* AlSrSiH, thin film exposing the (11-20) face, roughly 8 angstroms thick: HISS computed band gap 1.01 eV
* YMg3Ca2 (space group P4/mmm, tetragonal), substitutional Cd on the Mg site (14-fold site), 1 out of 12: vdW-DF-cx density of states within about 0.4 eV of the Fermi level 0.908 states/eV per atom
* YAuBi2 (space group P4/mmm), Pb substituting for Bi, 1 in 16: optB88-vdW (remark: doubtful: it includes the strain energy of another functional's geometry) substitution energy -0.03 eV
* VWTaC3 (space group P3m1), Sn substituting for V, 1 in 4: r²SCAN-L (remark: doubtful: it includes the strain energy of another functional's geometry) substitution energy 5.21 eV